Simulation summary

1. Mo Σ13(134) GB + O_i (site 2): PET-MAD (a learned potential) segregation energy normalized by the number of defects -2.53 eV, grain boundary energy 0.14 J/m2, grain boundary expansion 0.356 angstrom
2. C migration along the NH–Si⁴⁺–NH path (each NH replacing O) at the Si(001)/SiO₂ interface under -3.0% strain (model A, around site 4, Si–O–Si angles of 126° and 162°): r2SCAN (VASP, on a learned potential's structure) energy difference for the hop (final minus initial) 1.97 eV, migration barrier Em 3.64 eV
3. indium dopant replacing silicon at site 1 of atomic plane 4 (coordinated by 4 Si) at the interface between silicon and amorphous Ti₀.₃₃Si₀.₆₇, sample 2: r2SCAN (VASP, relaxed) segregation energy ΔE_seg vs. bulk -0.122 eV, change in n-type Schottky barrier height 0.461 eV, dopant-induced volume change ΔV 4.65 Å³
4. oxygen on Pt(111) at +2% strain, after 10 L of O2 at 450 K: kinetic Monte Carlo on r2SCAN (our DFT code) O_ads coverage 0.12 ML
5. (101̄2) GB in Ru interstitially doped with O at positions 1 and 3: LDA (CP2K, unrelaxed, minimal basis) specific GB resistivity γ 0.5775 fΩ m²
6. Ge hopping along Si⁰-Ge(for Si¹⁺)-O at a Si(110)/SiO2 interface, model D (entry 50: Si-Si 2.33 Å, Si-O-Si 149°): PET-MAD (a learned potential) energy difference for the hop (final minus initial) -0.000122 eV, migration barrier Em 1.91 eV
7. oxygen on Zr(0001), after 3 L of O2 at 300 K: the mean of r2SCAN and BEEF-vdW differential O adsorption energy at the final coverage -5.84 eV, ⟨E_ads(O)⟩ -5.98 eV
8. S for Ge in the film (site 7, with 8 Ti and 1 Si as neighbours) at a contact of amorphous Ti0.62(Si,Ge)0.38 on Si0.5Ge0.5, sample 3: PET-MAD (a learned potential, unrelaxed) segregation energy ΔE_seg vs. bulk -2.29 eV
9. interstitial Sb in the amorphous film of an a-Ti₀.₅₀Si₀.₅₀/Si contact (site 1, 2 Ti and 7 Si neighbors, wide sample 2): r2SCAN (VASP, relaxed) segregation energy ΔE_seg vs. bulk -0.69 eV, change in n-type Schottky barrier height 0.0855 eV, dopant-induced volume change ΔV 8.68 Å³
10. S jump across Si(II)-O-Si(IV) bridge no. 21 (bond angle 150°) in model B of the SiO₂/Si(001) interface at an applied strain of -1.5%: HSE06 energy difference for the hop (final minus initial) 0.187 eV, migration barrier Em 0.802 eV
11. Si hopping along O-C(for Si⁴⁺)-O at a Si(110)/SiO2 interface, model B (around 1: Si-O-Si 123° and 124°): PET-MAD (a learned potential) E_f (relative to the atom in c-Si) 2.09 eV, energy difference for the hop (final minus initial) -0.327 eV
12. (101̄5) grain boundary in ruthenium where S occupies void 1, C occupies void 3 and another S replaces the host atom at the spacious site: PET-MAD (a learned potential) segregation energy normalized by the number of defects -1.08 eV, grain boundary energy 0.116 J/m2, grain boundary expansion 0.993 angstrom
13. Σ5(210) Cu grain boundary (variant 2) co-doped with C (interstitial site 1 and the spacious substitutional site) and O (interstitial sites 2 and 3): PET-MAD (a learned potential) segregation energy normalized by the number of defects -0.995 eV, grain boundary energy -1.17 J/m2, grain boundary expansion 1.41 angstrom
14. phosphorus dopant replacing silicon at site 4 of atomic plane 2 (coordinated by 4 Si) at the interface between silicon and amorphous Pt₀.₅₀Si₀.₅₀, sample 2: a tunnelling model on r2SCAN (VASP, relaxed) base-10 logarithm of the contact resistivity in Ω·cm² -9.23
15. Σ13(320) boundary of Mo with S segregated to both the spacious and the compact substitutional site: LDA (SIESTA, on a learned potential's structure, single-ζ) specific GB resistivity γ 0.9405 fΩ m²
16. B jump along Si(0)-Si(2+)-O in model A of the SiO₂/Si(001) interface (entry 55, with Si-Si bond length 2.37 Å and Si-O-Si bond angle 148°): PET-MAD (a learned potential) E_f (relative to the atom in c-Si) 3.71 eV, energy difference for the hop (final minus initial) -2.49 eV
17. O hopping along Si⁰-Ge(for Si³⁺)-SiH2(for O) at a Si(111)/SiO2 interface, model E (entry 33: Si-Si 2.43 Å, Si-O-Si 131°): PET-MAD (a learned potential) energy difference for the hop (final minus initial) 0.229 eV, migration barrier Em 2.06 eV
18. insertion of CFI into the H₃C–SiH₃ bond: OrbMol (a learned potential, on PBE0 structures) activation barrier for insertion 55.43 kJ/mol, reaction energy ΔE -267.23 kJ/mol, ET − ES of the attacking species 116.46 kJ/mol
19. C diffusion jump across site 13 along the 142° Si3+–O–Si4+ linkage in model A of the (110) Si/SiO₂ interface at a strain of -0.1%: r2SCAN (VASP, relaxed, test path: True) E_f (relative to the atom in c-Si) 4.30 eV, migration barrier Em 0.639 eV
20. a (10-11) grain boundary in Ru with S for its tight atom, in a 2-fold cell: PET-MAD (a learned potential) segregation energy normalized by the number of defects -0.556 eV, grain boundary expansion 0.490 angstrom
21. Σ17(223) boundary in copper whose small-volume substitutional site is occupied by sulfur: PET-MAD (a learned potential) segregation energy normalized by the number of defects -0.0142 eV, grain boundary energy 0.704 J/m2, grain boundary expansion 0.759 angstrom
22. gallium dopant replacing silicon at site 4 of atomic plane 3 (coordinated by 4 Si) at the interface between silicon and amorphous Ti₀.₅₀Si₀.₅₀, sample 14: a tunnelling model on HSE06 + SOC base-10 logarithm of the contact resistivity in Ω·cm² -8.88
23. hydrogen migration along Be-Si³⁺-O with beryllium in place of Si⁰ in model H of the Si(110)/SiO₂ interface (entry 52: Si-Si distance 2.31 Å, Si-O-Si angle 146°) at an applied strain of +1.0% and a net charge of +1: PET-MAD (a learned potential) E_form vs. the atom in crystalline Si and a host of equal charge -1.92 eV, energy difference for the hop (final minus initial) 1.06 eV
24. Tl hopping along O-Si⁴⁺-CH2(for O) at a Si(110)/SiO2 interface, model A (around 29: Si-O-Si 143° and 157°) at -1.2% strain: r2SCAN (VASP, on a learned potential's structure, spin orbit: False) E_f (relative to the atom in c-Si) -1.55 eV, energy difference for the hop (final minus initial) 4.27 eV
25. oxygen chemisorbed on a one-atom-thick osmium overlayer on the (111) face of iridium: the mean of r2SCAN and BEEF-vdW oxygen adsorption energy (θ = 1/4 ML) -2.52 eV, work function at 1/4 ML relative to the clean surface -0.01 eV, energy of interchanging the first and second layers of the O-covered surface 0.047 eV atom⁻¹
26. insertion of AlCl into the H₃Si–OH bond: CCSD(T) (Psi4, basis: jun-cc-pV(T+d)Z) E_bind of the complex 26.20 kJ/mol, activation barrier for insertion 48.66 kJ/mol, reaction energy ΔE -116.95 kJ/mol
27. oxygen chemisorbed on a one-atom-thick tungsten overlayer on the (0001) face of osmium: the mean of r2SCAN and BEEF-vdW oxygen adsorption energy (θ = 1/4 ML) -4.19 eV, differential O adsorption energy from 1/4 to 1/2 ML -4.27 eV, differential O adsorption energy from 1/2 to 1 ML -3.83 eV, work function at 1/4 ML relative to the clean surface -0.24 eV, perpendicular O vibrational frequency at 1/4 ML 544 cm-1, energy of interchanging the first and second layers of the O-covered surface 0.63 eV atom⁻¹
28. O/Sc(0001) (ε = +1.4%): HSE06 (our DFT code, free layers: 2, layers: 4) oxygen adsorption energy (θ = 1/4 ML) -6.89 eV, differential O adsorption energy from 1/4 to 1/2 ML -6.76 eV, differential O adsorption energy from 1/2 to 1 ML -6.54 eV, work function at 1/4 ML relative to the clean surface -0.16 eV
29. insertion of SiF₂ into the H₃Si–OSiH₃ bond: OrbMol (a learned potential, on PBE0 structures) E_bind of the complex 23.46 kJ/mol, activation barrier for insertion 41.44 kJ/mol, reaction energy ΔE -147.01 kJ/mol
30. In replacing Si in atomic layer 4 of the interface between amorphous Ti₀.₅₀(Si,Ge)0.50 and Si₀.₅Ge₀.₅ (site 1, coordinated to 2 Ge and 2 Si, wide sample 7): r²SCAN dopant-induced volume change ΔV 8.04 Å³, energy change remaining after removal of the dopant 0.00068 eV, size of the volume change retained after the dopant is taken out 0.37 Å³
31. O/Re(0001) (ε = +1.5%): BEEF-vdW (Quantum ESPRESSO) oxygen adsorption energy (θ = 1/4 ML) -3.67 eV, differential O adsorption energy from 1/4 to 1/2 ML -3.61 eV, work function at 1/4 ML relative to the clean surface 0.16 eV, perpendicular O vibrational frequency at 1/4 ML 503 cm-1
32. O/Mo(110) system after a total O₂ exposure of 10 L at T = 450 K: kinetic Monte Carlo on PET-MAD (a learned potential) O_ads coverage 0.72 ML